First-principles data

| compound | space group | case | method | remark | result |
|---|---|---|---|---|---|
| SnLaOS$_{2}$ | P4/nmm | - | r2SCAN | has imaginary modes; without LO-TO splitting | highest-frequency Γ mode without LO–TO splitting 501 cm⁻¹ |
| Al$_{4}$Zr$_{2}$C$_{5}$ | R$\bar{3}$m | T = 600 K | r2SCAN | - | median group velocity of heat-carrying phonons along the direction of lowest thermal conductivity 3.2 km/s; median phonon lifetime (heat-carrying modes, minimum-κ direction) 6.7 ps |
| Cd$_{2}$Ba$_{2}$As$_{3}$ | C2/m | CB electrons | HSE06 + spin-orbit coupling | - | Seebeck coefficient at 600 K and a carrier concentration of 1e+18 cm⁻³ -506 μV/K; Seebeck coefficient at 600 K and a carrier concentration of 1e+19 cm⁻³ -319 μV/K; Seebeck coefficient at 600 K and a carrier concentration of 1e+20 cm⁻³ -137 μV/K; Seebeck coefficient at 600 K and a carrier concentration of 1e+21 cm⁻³ -23 μV/K |
| BiCoSnO5 | C2/c | - | HSE06 | - | high-frequency dielectric constant 5.26; n 2.29; linear birefringence 0.205; sub-bandgap reflectance 0.154; high-frequency polarizability α$_{∞}$ 15.0 Å³ per formula unit |
| AlInCaF$_{6}$ | P312 | - | r2SCAN | signs depend on the cell's orientation | d$_{22}$ (SHG) 0.80 pm/V |
| RuY$_{3}$O$_{7}$ | C222$_{1}$ | - | r2SCAN | - | root-mean-square displacement of Y along one axis at 0 K 0.037 Å; root-mean-square displacement of Ru along one axis at 0 K 0.030 Å; root-mean-square displacement of O along one axis at 0 K 0.057 Å |
| SbTeSe | C2/m | T = 300 K | r2SCAN+rVV10 | - | median v$_{g}$ (heat carriers, highest-κ direction) 1.4 km/s; median relaxation time of heat-carrying phonons along the highest-κ direction 7.8 ps |
| CuAu-I Ga$_{0.5}$Al$_{0.5}$As | - | - | r2SCAN | - | percentage change in lattice constant a for a volume change of 1% 0.34; axial strain ε$_{c}$ (%) at a volume strain of 1% 0.33 |
| Ba$_{2}$Sb$_{2}$O$_{2}$Se$_{3}$ | C2/m | - | r2SCAN+rVV10 | - | NN Sb–O separation 1.95 Å; NN Ba–O separation 2.61 Å; NN Sb–Se separation 2.84 Å |
| Sn2Nb2O7 | C2/m | - | r2SCAN | - | V/N 14.3 A^3/atom |
| SnPtS | Pca2$_{1}$ | free holes | HSE06 + spin-orbit coupling | - | Seebeck coefficient at 300 K and a carrier concentration of 1e+18 cm⁻³ 537 μV/K; Seebeck coefficient at 300 K and a carrier concentration of 1e+19 cm⁻³ 345 μV/K; Seebeck coefficient at 300 K and a carrier concentration of 1e+20 cm⁻³ 181 μV/K; Seebeck coefficient at 300 K and a carrier concentration of 1e+21 cm⁻³ 59 μV/K |
| RhPtCuS$_{4}$ | Imma | CB electrons | HSE06 + spin-orbit coupling | - | Seebeck coefficient at 600 K and a carrier concentration of 1e+18 cm⁻³ -626 μV/K; Seebeck coefficient at 600 K and a carrier concentration of 1e+19 cm⁻³ -429 μV/K; Seebeck coefficient at 600 K and a carrier concentration of 1e+20 cm⁻³ -238 μV/K; Seebeck coefficient at 600 K and a carrier concentration of 1e+21 cm⁻³ -89 μV/K |
| BeGeAs2 | I-42d | - | HSE06 + spin-orbit coupling | - | ratio of a-axis electrical conductivity to relaxation time at 600 K without doping 4.7e-05 ×10¹⁸ per Ω m s; ratio of a-axis electrical conductivity to relaxation time at 900 K without doping 0.0045 ×10¹⁸ per Ω m s; undoped electrical conductivity over relaxation time along the c axis at 600 K 3.3e-05 ×10¹⁸ per Ω m s; undoped electrical conductivity over relaxation time along the c axis at 900 K 0.0033 ×10¹⁸ per Ω m s |
| NbCu$_{2}$KSe$_{4}$ | Ama2 | - | r2SCAN+rVV10 | without LO-TO splitting | highest-frequency Γ mode without LO–TO splitting 333 cm⁻¹ |
| cesium hexaiodotellurate(IV) | Fm$\bar{3}$m | - | r2SCAN+rVV10 | - | average phonon frequency of the Cs atoms 41 cm⁻¹; average phonon frequency of the Te atoms 125 cm⁻¹; average phonon frequency of the I atoms 64 cm⁻¹ |
| Hg$_{2}$NaO$_{2}$I | P6$_{2}$22 | free holes | HSE06 + spin-orbit coupling | - | Seebeck coefficient at 300 K and a carrier concentration of 1e+18 cm⁻³ 630 μV/K; Seebeck coefficient at 300 K and a carrier concentration of 1e+19 cm⁻³ 432 μV/K; Seebeck coefficient at 300 K and a carrier concentration of 1e+20 cm⁻³ 238 μV/K; Seebeck coefficient at 300 K and a carrier concentration of 1e+21 cm⁻³ 60 μV/K |